revPBE predicts that the (010) facet of Co₃NiSi₂ (cobalt nickel silicide) [P2₁/m, #11] (3.7 Å slab) has an electronic DOS in a window of about ±0.2 eV centered on the Fermi energy of 1.540 states/eV per atom.

DFT (LDA) gives AlB2-type hafnium diboride an electronic DOS in a window of about ±0.2 eV centered on the Fermi energy of 0.096 states/eV per atom.

DFT-r2SCAN predicts that the (110) facet of TiNbGe₄ (titanium niobium germanide) [F222, #22] (8.6 Å slab) has an electronic DOS in a window of about ±0.2 eV centered on the Fermi energy of 0.613 states/eV per atom.

DFT-PBE predicts that the (110) facet of VNiSi (vanadium nickel silicide) [F-43m, #216] (5.7 Å slab) (remark: doubtful) has an electronic DOS in a window of about ±0.2 eV centered on the Fermi energy of 0.549 states/eV per atom and a spin polarization near E_F of -5.17 %.

DFT-PBE gives the (001) facet of ZrTi₂N₃ (zirconium titanium nitride) [Immm, #71] (18.6 Å slab) an electronic DOS in a window of about ±0.2 eV centered on the Fermi energy of 0.441 states/eV per atom.

DFT-PBEsol gives the (100) facet of Co-Pt-Ni compound Co₄Pt₂Ni [C2/m, #12] (4.2 Å slab) an electronic DOS in a window of about ±0.2 eV centered on the Fermi energy of 1.330 states/eV per atom, a spin polarization near E_F of -72.52 % and a largest on-site spin moment of 1.944 μB.

DFT-PBE predicts that the (110) facet of CoNiSi₂ (cobalt nickel silicide) [Pmm2, #25] (8.7 Å slab) has an electronic DOS in a window of about ±0.2 eV centered on the Fermi energy of 0.584 states/eV per atom and a largest on-site spin moment of 0.000 μB.

DFT (LDA) predicts that a thin film exposing the (001) face of In (indium metal) (t ≈ 7 Å, outermost In atoms replaced with Sb) has an electronic DOS in a window of about ±0.2 eV centered on the Fermi energy of 0.767 states/eV per atom.

PW91 gives the (11-20) facet of In-Au-Bi compound InAu₂Bi [P-6m2, #187] (8.8 Å slab) (remark: doubtful) an electronic DOS in a window of about ±0.2 eV centered on the Fermi energy of 0.516 states/eV per atom.

DFT (LDA) predicts that an isolated sheet of VCrP₂Se₈ [C2, #5] (layer count 2) has an electronic DOS in a window of about ±0.2 eV centered on the Fermi energy of 0.522 states/eV per atom, a spin polarization near E_F of 75.03 % and a largest on-site spin moment of 3.038 μB.

DFT-PBE gives MnP-type palladium monogermanide (001) [Pnma, #62] (9.5 Å slab) an electronic DOS in a window of about ±0.2 eV centered on the Fermi energy of 0.520 states/eV per atom.

DFT-PBEsol gives the (010) facet of Ta-W-Mo compound TaWMo₃ [Cm, #8] (4.5 Å slab) an electronic DOS in a window of about ±0.2 eV centered on the Fermi energy of 1.127 states/eV per atom.

RPBE gives a thin film exposing the (010) face of Cu-Al compound Cu₂Al₃ (~9 Å slab cut parallel to {331} of the cubic parent structure, with Sn occupying the outermost Al sites) an electronic DOS in a window of about ±0.2 eV centered on the Fermi energy of 0.362 states/eV per atom.

DFT-PBE gives the (100) surface of Pt2GeSi [Pmn21] (7.2 Å film) an electronic DOS in a window of about ±0.2 eV centered on the Fermi energy of 0.408 states/eV per atom.

DFT-PBE gives the (110) surface of Ti2ZnSi [Pmmm] (8.9 Å film) an electronic DOS in a window of about ±0.2 eV centered on the Fermi energy of 1.019 states/eV per atom.

RPBE predicts that a thin film exposing the (100) face of Ta-W compound TaW (t ≈ 10 Å, outermost Ta atoms replaced with Mo) (remark: doubtful) has an electronic DOS in a window of about ±0.2 eV centered on the Fermi energy of 1.492 states/eV per atom.

DFT-PBE predicts that the (010) surface of CoFe [Cmmm] (16.1 Å film) has an electronic DOS in a window of about ±0.2 eV centered on the Fermi energy of 0.876 states/eV per atom, a spin polarization near E_F of -64.67 % and a largest on-site spin moment of 2.879 μB.

BLYP predicts that the (001) facet of Ag-Cu-Sn compound AgCu₂Sn [Cmcm, #63] (8.8 Å slab) has an electronic DOS in a window of about ±0.2 eV centered on the Fermi energy of 0.284 states/eV per atom.

SCC-DFTB (tight binding) gives the (001) facet of Ag (metallic silver) (8.3 Å slab) an electronic DOS in a window of about ±0.2 eV centered on the Fermi energy of 0.280 states/eV per atom.

DFT-PBEsol predicts that the (010) facet of PtNiGe₂ (platinum nickel germanide) [P2₁/m, #11] (5.4 Å slab) has an electronic DOS in a window of about ±0.2 eV centered on the Fermi energy of 0.523 states/eV per atom.

DFT-r2SCAN gives the (001) facet of Mo-Ru-Ni compound MoRuNi [C2/m, #12] (6.0 Å slab) an electronic DOS in a window of about ±0.2 eV centered on the Fermi energy of 1.098 states/eV per atom.

DFT-PBEsol predicts that MnP-type platinum monogermanide (100) [Pnma, #62] (8.6 Å slab) has an electronic DOS in a window of about ±0.2 eV centered on the Fermi energy of 0.448 states/eV per atom.

DFT-PBE predicts that a thin film exposing the (111) face of Rh (elemental rhodium) (t ≈ 11 Å, outermost Rh atoms replaced with Ir) has an electronic DOS in a window of about ±0.2 eV centered on the Fermi energy of 1.355 states/eV per atom.

WC predicts that the (10-10) surface of AlCu [R-3m] (7.1 Å film) has an electronic DOS in a window of about ±0.2 eV centered on the Fermi energy of 0.284 states/eV per atom.

DFT-PBEsol gives the (001) facet of Hf₂TaC₃ (hafnium tantalum carbide) [I4/mmm, #139] (13.6 Å slab) an electronic DOS in a window of about ±0.2 eV centered on the Fermi energy of 0.184 states/eV per atom.

DFT-PBE gives TiSiGe (110) [F222, #22] (8.5 Å slab) an electronic DOS in a window of about ±0.2 eV centered on the Fermi energy of 0.577 states/eV per atom.

AM05 predicts that the (001) surface of FeCo3 [C2/c] (4.0 Å film) has an electronic DOS in a window of about ±0.2 eV centered on the Fermi energy of 1.338 states/eV per atom, a spin polarization near E_F of -70.26 % and a largest on-site spin moment of 2.675 μB.

DFT-PBE predicts that ZrTiN (zirconium titanium nitride) [Cmmm, #65] has an electronic DOS in a window of about ±0.2 eV centered on the Fermi energy of 0.542 states/eV per atom.

DFT-r2SCAN gives the (11-20) facet of Ag-In-Sn compound AgInSn [P3m1, #156] (3.5 Å slab) an electronic DOS in a window of about ±0.2 eV centered on the Fermi energy of 0.737 states/eV per atom.

DFT-r2SCAN gives dhcp cobalt metal (0001) (13.9 Å slab) an electronic DOS in a window of about ±0.2 eV centered on the Fermi energy of 0.640 states/eV per atom, a spin polarization near E_F of -60.10 % and a largest on-site spin moment of 1.888 μB.

DFT-PBEsol predicts that zeta-Fe2N-type tungsten hemicarbide (001) (5.2 Å slab) (remark: doubtful) has an electronic DOS in a window of about ±0.2 eV centered on the Fermi energy of 0.390 states/eV per atom.

DFT-PBE predicts that the (11-20) facet of Ni-Fe compound NiFe [P-6m2, #187] (4.9 Å slab) has an electronic DOS in a window of about ±0.2 eV centered on the Fermi energy of 0.969 states/eV per atom, a spin polarization near E_F of -68.01 % and a largest on-site spin moment of 3.067 μB.